Simulation summary

Crystal, Symmetry, Method, Result
PuAuCd2O6, "C2/m, monoclinic", r2SCAN, modulus of the Pu atomic spin moment with SO coupling 2.43 μ_B; total spin moment (SOC included) 2.86 μB per formula unit
PuCo2CsBr8, "R-3, rhombohedral", r2SCAN+U+rVV10, modulus of the Co atomic spin moment with SO coupling 2.57 μ_B; modulus of the Pu atomic spin moment with SO coupling 4.64 μ_B
EuPt2InSi, P4/nmm, r2SCAN, modulus of the Eu atomic spin moment with SO coupling 6.70 μ_B
Mn2Pt6B, Fm-3m, r2SCAN, modulus of the Mn atomic spin moment with SO coupling 4.30 μ_B; total spin moment (SOC included) 9.47 μB per formula unit
MnCuAu2, Pmmn, r2SCAN, modulus of the Mn atomic spin moment with SO coupling 4.17 μ_B; total spin moment (SOC included) 4.38 μB per formula unit
FeTa2O6, Pbcn, r2SCAN+U, modulus of the Fe atomic spin moment with SO coupling 3.44 μ_B; total spin moment (SOC included) 4.00 μB per formula unit
Pu2C3, I-43d, r2SCAN, modulus of the Pu atomic spin moment with SO coupling 4.12 μ_B
Mg3CrPt12, P4/mmm, r2SCAN, modulus of the Cr atomic spin moment with SO coupling 3.05 μ_B
MoTa2K3O9, "C2/m, monoclinic", r2SCAN+U, modulus of the Mo atomic spin moment with SO coupling 0.49 μ_B
Pa2ScNiS5, "Cmc21, orthorhombic", r2SCAN, modulus of the Pa atomic spin moment with SO coupling 0.57 μ_B; total spin moment (SOC included) 0.12 μB per formula unit
ReTl2F7, "C2/c, monoclinic", r2SCAN, modulus of the Re atomic spin moment with SO coupling 0.95 μ_B; total spin moment (SOC included) 1.96 μB per formula unit
Fe4MoHf, "F-43m, cubic", r2SCAN, modulus of the Hf atomic spin moment with SO coupling 0.27 μ_B; modulus of the Mo atomic spin moment with SO coupling 0.33 μ_B; modulus of the Fe atomic spin moment with SO coupling 2.57 μ_B; total spin moment (SOC included) 9.60 μB per formula unit
EuCmZrVO6, "Cm, monoclinic", r2SCAN+U, modulus of the Eu atomic spin moment with SO coupling 6.49 μ_B; magnitude of the Cm spin magnetic moment with spin-orbit coupling 6.18 μ_B; modulus of the V atomic spin moment with SO coupling 1.65 μ_B; total spin moment (SOC included) 2.14 μB per formula unit
K2CmF6, "Immm, orthorhombic", r2SCAN, magnitude of the Cm spin magnetic moment with spin-orbit coupling 5.38 μ_B; total spin moment (SOC included) 5.83 μB per formula unit
InPd4Mn2Sb, "R-3m, rhombohedral", r2SCAN, modulus of the Mn atomic spin moment with SO coupling 4.22 μ_B; total spin moment (SOC included) 8.94 μB per formula unit
Ir4NiLa2Si3, "P-4m2, tetragonal", r2SCAN, modulus of the Ni atomic spin moment with SO coupling 0.45 μ_B
IrNiBaAs2, "I-4m2, tetragonal", r2SCAN, modulus of the Ni atomic spin moment with SO coupling 0.53 μ_B; modulus of the Ir atomic spin moment with SO coupling 0.22 μ_B
GdPt4In, F-43m, r2SCAN, modulus of the Gd atomic spin moment with SO coupling 7.01 μ_B; total spin moment (SOC included) 7.03 μB per formula unit
FeHf3Ge3, "C2/m, monoclinic", r2SCAN, modulus of the Fe atomic spin moment with SO coupling 2.07 μ_B
Am3AlS6, "Cmc21, orthorhombic", r2SCAN, modulus of the Am atomic spin moment with SO coupling 5.65 μ_B; modulus of the S atomic spin moment with SO coupling 0.09 μ_B; total spin moment (SOC included) 17.55 μB per formula unit
Ta3Se4S2, "P3m1, trigonal", r2SCAN+rVV10, modulus of the Ta atomic spin moment with SO coupling 0.34 μ_B; total spin moment (SOC included) 2.12 μB per formula unit
In2Mn2TlCl7, "C2/m, monoclinic", r2SCAN+U+rVV10, modulus of the Mn atomic spin moment with SO coupling 4.42 μ_B
Cu2PtIr, "R-3m, rhombohedral", r2SCAN, modulus of the Ir atomic spin moment with SO coupling 0.00 μ_B; total spin moment (SOC included) 0.00 μB per formula unit
NpRb3Sb3Se8, "R-3m, rhombohedral", r2SCAN+rVV10, modulus of the Np atomic spin moment with SO coupling 2.91 μ_B
CuRuCoTa, "Pmmm, orthorhombic", r2SCAN, modulus of the Co atomic spin moment with SO coupling 1.42 μ_B
K3OsO6H2, "P21/m, monoclinic", r2SCAN, modulus of the Os atomic spin moment with SO coupling 0.34 μ_B; total spin moment (SOC included) 0.97 μB per formula unit
CrTi4Te8, C2/m, r2SCAN+rVV10, modulus of the Cr atomic spin moment with SO coupling 3.49 μ_B; total spin moment (SOC included) 6.13 μB per formula unit
Ni2UAs2, "P4/nmm, tetragonal", r2SCAN, modulus of the U atomic spin moment with SO coupling 2.23 μ_B
Ru2MnTa, "P4/mmm, tetragonal", r2SCAN, modulus of the Mn atomic spin moment with SO coupling 3.88 μ_B
MnCd2PbO6, "P21/c, monoclinic", r2SCAN+U, modulus of the Mn atomic spin moment with SO coupling 2.69 μ_B; total spin moment (SOC included) 3.00 μB per formula unit
Ir4MnLa2As3, "P-4m2, tetragonal", r2SCAN, modulus of the Mn atomic spin moment with SO coupling 3.50 μ_B
CeNaFr2F6, "Fm-3m, cubic", r2SCAN+U, modulus of the Ce atomic spin moment with SO coupling 0.93 μ_B; total spin moment (SOC included) 0.99 μB per formula unit